DFT results

We ran ωB97M-V//ωB97X-D3(BJ) on the reaction SbClBr2⁺(g) → SbBr2⁺(g) + Cl(g) (remark: not checked against measurements) and found that its dissociation energy at 0 K is 1.46 eV.